pyrochlore bismuth stannate | DD-r²SCANH with spin-orbit coupling | lowest direct band-to-band transition energy minus band gap in DD-r2SCANH: 0.31 eV
ordered Sn0.5Ge0.5Se in Pmc2_1 | DD-r²SCANH with spin-orbit coupling | lowest direct band-to-band transition energy minus band gap in DD-r2SCANH: 0.30 eV
BeCd3Se4 in I-42m | DD-r²SCANH with spin-orbit coupling | lowest direct band-to-band transition energy minus band gap in DD-r2SCANH: 0.00 eV
KO6TaW in Ima2 | DD-r²SCANH with spin-orbit coupling | lowest direct band-to-band transition energy minus band gap in DD-r2SCANH: 0.20 eV
delafossite CuLaO2 | DD-r²SCANH with spin-orbit coupling | lowest direct band-to-band transition energy minus band gap in DD-r2SCANH: 0.03 eV
O6SrTeTi in P-31c | DD-r²SCANH with spin-orbit coupling | lowest direct band-to-band transition energy minus band gap in DD-r2SCANH: 0.12 eV
Y2O2(O2) in C2/m | DD-r²SCANH with spin-orbit coupling | lowest direct band-to-band transition energy minus band gap in DD-r2SCANH: 0.16 eV
Ba3Bi2O8 in R-3m | DD-r²SCANH with spin-orbit coupling | lowest direct band-to-band transition energy minus band gap in DD-r2SCANH: 0.00 eV
Al2GaP3 in Cc | DD-r²SCANH with spin-orbit coupling | lowest direct band-to-band transition energy minus band gap in DD-r2SCANH: 0.37 eV
scheelite-type sodium dysprosium tungstate in I-4 | DD-r²SCANH (remark: 4f levels left out) | lowest direct band-to-band transition energy minus band gap in DD-r2SCANH: 0.03 eV
CuHf2NaSe5 in Cmcm | DD-r²SCANH with spin-orbit coupling | lowest direct band-to-band transition energy minus band gap in DD-r2SCANH: 0.05 eV
CuPt-ordered GaAlAs2 in R3m | DD-r²SCANH with spin-orbit coupling | lowest direct band-to-band transition energy minus band gap in DD-r2SCANH: 0.00 eV
AgNd5Se8 in I-4 | DD-r²SCANH (remark: 4f levels left out) | lowest direct band-to-band transition energy minus band gap in DD-r2SCANH: 0.17 eV
Bi4CaO8 in P-1 | DD-r²SCANH with spin-orbit coupling | lowest direct band-to-band transition energy minus band gap in DD-r2SCANH: 0.36 eV
CsTeSe3 in P21/c | DD-r²SCANH with spin-orbit coupling | lowest direct band-to-band transition energy minus band gap in DD-r2SCANH: 0.23 eV
VAsO4 in Pbcn | DD-r²SCANH with spin-orbit coupling | lowest direct band-to-band transition energy minus band gap in DD-r2SCANH: 0.02 eV
AlCdSbTe in R3m | DD-r²SCANH with spin-orbit coupling | lowest direct band-to-band transition energy minus band gap in DD-r2SCANH: 0.00 eV
ordered Mg0.5Hg0.5Te in I-42d | DD-r²SCANH with spin-orbit coupling | lowest direct band-to-band transition energy minus band gap in DD-r2SCANH: 0.00 eV
WO3 in P21/c | DD-r²SCANH with spin-orbit coupling | lowest direct band-to-band transition energy minus band gap in DD-r2SCANH: 0.00 eV
SrSn3Se4 in Pm | DD-r²SCANH with spin-orbit coupling | lowest direct band-to-band transition energy minus band gap in DD-r2SCANH: 0.04 eV
Ca2HgZnS4 in I-42m | DD-r²SCANH with spin-orbit coupling | lowest direct band-to-band transition energy minus band gap in DD-r2SCANH: 0.13 eV
K8NaAg7Bi8Cl40 in C2 | DD-r²SCANH with spin-orbit coupling | lowest direct band-to-band transition energy minus band gap in DD-r2SCANH: 0.00 eV
Pd2Se3 in Pmmn | DD-r²SCANH with spin-orbit coupling | lowest direct band-to-band transition energy minus band gap in DD-r2SCANH: 0.23 eV
BaHgSe2 in Pmc2_1 | DD-r²SCANH with spin-orbit coupling | lowest direct band-to-band transition energy minus band gap in DD-r2SCANH: 0.06 eV